{"compound": "a-InGaO (In:Ga = 1:5)", "system": "O atom (bonded to 1 In and 2 Ga; 3.77 Å from the defect) at an O vacancy holding one H (charge -1; as H on metal; the missing O was bonded to 1 In and 2 Ga; nearest metals Ga at 1.6 Å, Ga at 2.0 Å, In at 2.2 Å, Ga at 3.3 Å and Ga at 3.3 Å)", "method": "LAK on r2SCAN geometries", "remark": "such values missed their lab check; a learned potential made the glass; metals trap two of the electrons, and in HSE06 such forms are almost never as stable as charge +1", "quadrupole coupling C_Q of ¹⁷O [MHz]": 4.32}
{"compound": "orthorhombic molybdenum(VI) oxide", "system": "B_Mo, in the growth that favours it most, with chemical potentials relative to the elements of -4.79 eV for B and -4.98 eV for Mo", "method": "r2SCAN+rVV10 with HSE06 band edges", "remark": "not checked against measurements", "formation energy with Fermi level at valence band top (charge +2) [eV]": 1.47, "formation energy with Fermi level at valence band top (charge +1) [eV]": 2.10, "formation energy with Fermi level at valence band top (charge 0) [eV]": 4.09, "formation energy with Fermi level at valence band top (charge -1) [eV]": 6.55, "formation energy with Fermi level at valence band top (charge -2) [eV]": 9.93, "formation energy with Fermi level at valence band top (charge -3) [eV]": 11.65}
{"compound": "a-GaZnO (Ga:Zn = 1:1)", "system": "Zn atom (neighbours O at 1.97, 2.05, 2.17 and 2.49 Å; H at 1.63 Å; nearest metal Ga at 2.90 Å; 1.63 Å from the defect) at an O vacancy with one H 2.5 Å away (charge -1; as H on metal; the missing O was bonded to 1 Ga and 2 Zn; the metals nearest to the vacant site are Ga at 1.6 Å, Zn at 1.7 Å, Zn at 2.2 Å, Ga at 2.9 Å and Ga at 3.3 Å)", "method": "HSE06 on r2SCAN geometries", "remark": "such values missed their lab check; a learned potential made the glass; metals trap two of the electrons", "quadrupole coupling C_Q of ⁶⁷Zn [MHz]": -26.8, "field-gradient asymmetry η": 0.63}
{"compound": "zincblende gallium(III) phosphide", "space_group": "F-43m, no. 216", "system": "(N_P–S_P) defect complex, charge 0, spin 1/2, about Cs symmetry, nucleus: N with 4 Ga at 2.03 to 2.05 Å, part of the defect, 2.05 Å from the atom with the most spin", "method": "r2SCAN on HSE06 geometries", "remark": "this charge is never the stable one; in a test radical the isotropic part was over 25% off the all-electron value", "isotropic ¹⁴N hyperfine coupling a [MHz]": 146, "axial ¹⁴N hyperfine coupling b (A∥ = a + 2b) [MHz]": 1.43}
{"compound": "initial TS of acidic hydrolytic cleavage of the Si–N bond in Si(OH)3–NHSi(NH2)3 (silicon nitride cluster model) by H3O⁺ in aqueous solution", "system": "3 further explicit waters, etchant at 1 mol/L, associative path; at this point: Si-O forms", "method": "ωB97M-V/SMD//B3LYP-D4", "Si-N Wiberg bond order (bond to the leaving group)": 0.51, "intrinsic atomic orbital charge on the central Si [e]": 1.88, "intrinsic atomic orbital charge on the leaving N [e]": -0.96, "Si-O Wiberg bond order (forming bond)": 0.19}
{"compound": "mono-H-terminated Ge(100)-(2×1) (one H bonded to each dimer atom)", "system": "etch step (*Ge)GeBr3 + Br(g) → *Ge• + GeBr4(g) (Br• breaking the last Ge-Ge back bond; once the site has reacted with 2 HBr), 1.28 nm² cell", "method": "rev-vdW-DF2//r2SCAN+rVV10", "remark": "not checked against measurements; a structure isn't fully relaxed; its electronic state is in doubt", "desorption energy of the gaseous product [eV]": 0.45}
{"compound": "tetragonal polymorph of HfO2 (P42/nmc) with 9.38% of its cation sites taken by Y and 9.38% by V", "system": "stress-free, one quasi-random Hf26Y3V3O64 cell", "method": "r2SCAN+rVV10", "remark": "the tetragonal cell is distorted, and is tetragonal only on average; the cell is held, and may deform if free", "effective polar phonon frequency [cm-1]": 222}
{"compound": "N vacancy with added O near the interface of SiO2 on the polar faces of GaN", "system": "5.9 Å into the GaN from interface 2, the N face, (000-1), of GaN against SiO2", "method": "r2SCAN", "remark": "one site in one model; shallow levels aren't counted", "stable charge across the gap of GaN [e]": 1}